DFT results

ordered Hf₀.₅Ti₀.₅O₂ (space group I-4m2) by GW (G₀W₀@PBEsol) => computed lowest direct band-gap energy E_dir 4.429 eV
Pd₃AuSn₂ (space group P-3m1), uniaxial [1-100] strain of +2% by GGA-PBE => electronic density of states near the Fermi level (within about 0.2 eV) 0.356 states/eV per atom
CuPt-type GaSb₀.₅As₀.₅ by PBE+D3(BJ) => cell volume per atom 26.1 Å3/atom
FeI₂, free-standing 2D crystal, in-plane strain: +2%, biaxial by HSE (remark: not the ground state; doubtful: this k-mesh is coarse for a metal) => E_vac − EF 5.32 eV
NaBa₂Mn₃O₆ (space group Fmmm) by PBE+U => unit-cell parameter a 8.532 Å, lattice constant b 11.57 Å, c lattice constant 14.88 Å
GeSb₂SeTe₃, free-standing 2D crystal by HSE => computed lowest direct band-gap energy E_dir 0.733 eV
SnSi7 (space group Cm) by GGA-PBE => computed lowest direct band-gap energy E_dir 0.374 eV
MoReS₆ (space group P4/m) by r2SCAN+SOC => electronic density of states near the Fermi level (within about 0.2 eV) 0.337 states/eV per atom